First-principles data

Within r2SCAN meta-GGA, the layered hexagonal polymorph of GaN (kept unbuckled) containing 4.17% zinc in its cation sublattice and 4.17% oxygen in its anion sublattice (stress-free, one quasi-random Ga46Zn2N46O2 cell) (remark: not checked against measurements) is found to have a cell length a of 3.305 Å and a c of 4.749 Å. Within DFT-LDA, polar orthorhombic ZrO₂ with Si substituting for 6.25% of the cations ((001) film at -2% biaxial strain, one quasi-random Zr30Si2O64 cell) (remark: not checked against measurements) is found to have a cell length a of 5.132 Å, a b of 4.904 Å and a c of 5.067 Å. a random diamond-cubic Si0.917Ge0.083 alloy was studied in r2SCAN meta-GGA, where its unit cell parameter a equals 5.461 Å, its average Ge-Ge bond length equals 2.437 Å, its mean Ge-Si bond length equals 2.395 Å and its average Si-Si bond length equals 2.359 Å. Within r2SCAN meta-GGA, rock salt Al0.83Sc0.17N with Y on 4.17% of the cation sites (stress-free, one quasi-random Al38Sc8Y2N48 cell) (remark: not checked against measurements) is found to have a cell length a of 4.180 Å. wurtzite AlN with Dy on 8.33% of the cation sites (stress-free, one quasi-random Al44Dy4N48 cell) was studied in HSE06 hybrid DFT (remark: not checked against measurements), where its cell length a equals 3.168 Å and its c equals 5.021 Å. the polar Pca2₁ phase of Hf₀.₅Zr₀.₅O₂ with 12.5 cat.% In and compensating vacancies on 3.12% of O sites (stress-free, one quasi-random Hf14Zr14In4O62 cell) was studied in r2SCAN meta-GGA (remark: not checked against measurements), where its cell length a equals 5.258 Å, its b equals 5.068 Å and its c equals 5.114 Å. wurtzite GaN alloyed with Er at 50% of the cation sites (stress-free, one quasi-random Ga24Er24N48 cell) was studied in HSE06 hybrid DFT (remark: not checked against measurements), where its cell length a equals 3.535 Å and its c equals 5.258 Å. Within DFT-LDA, the polar Pca2₁ phase of ZrO₂ with 12.5 cat.% Y and compensating vacancies on 3.12% of O sites (stress-free, one quasi-random Zr28Y4O62 cell) (remark: a more distorted form of the stress-free polar phase is lower) is found to have a cell length a of 5.220 Å, a b of 5.056 Å and a c of 5.101 Å. Within r2SCAN+rVV10, zb-AlN:In with In on 41.7% of cation sites (stress-free, one quasi-random Al28In20N48 cell) (remark: not checked against measurements) is found to have a cell length a of 4.615 Å. Within DFT (PBEsol), polar orthorhombic (Pca21) HfO2 with Co on 9.38% of the cation sites and compensating vacancies on 4.69% of the O sites (stress-free, one quasi-random Hf29Co3O61 cell) (remark: not checked against measurements) is found to have a cell length a of 5.189 Å, a b of 5.015 Å and a c of 5.042 Å. Within DFT-LDA, (Mg, Mo)-codoped AlN in the rocksalt structure (12.5% and 4.17% of cation sites, respectively) (stress-free, one quasi-random Al40Mg6Mo2N48 cell) (remark: not checked against measurements) is found to have a cell length a of 4.061 Å. Within r2SCAN+rVV10, rs-AlN doped with 18.8 cat.% Zn and compensated by V_N on 6.25% of the N sites (stress-free, one quasi-random Al39Zn9N45 cell) (remark: not checked against measurements) is found to have a cell length a of 4.099 Å. the polar Pca2₁ phase of Hf₀.₅Zr₀.₅O₂ with 6.25 cat.% Sc and compensating vacancies on 1.56% of O sites ((001) film at +1% biaxial strain, one quasi-random Hf15Zr15Sc2O63 cell) was studied in r2SCAN meta-GGA (remark: not checked against measurements), where its cell length a equals 5.309 Å, its b equals 5.101 Å and its c equals 5.059 Å. wurtzite AlN with 8.33% Be and 8.33% Si on the cation sublattice (stress-free, one quasi-random Al40Be4Si4N48 cell) was studied in DFT (PBEsol) (remark: not checked against measurements), where its cell length a equals 3.079 Å and its c equals 4.930 Å. Hf₀.₅Zr₀.₅O₂ in space group Pca2₁ (No. 29) ((101) film at +3% biaxial strain, one quasi-random Hf16Zr16O64 cell) was studied in DFT (PBEsol) (remark: not checked against measurements), where its cell length a equals 5.261 Å, its b equals 5.185 Å and its c equals 5.066 Å. Within DFT (PBEsol), wurtzite Al₀.₇₅Sc₀.₂₅N with 8.33% Zn and 8.33% Si on the cation sublattice (stress-free, one quasi-random Al28Sc12Si4Zn4N48 cell) (remark: not checked against measurements) is found to have a cell length a of 3.222 Å and a c of 5.000 Å.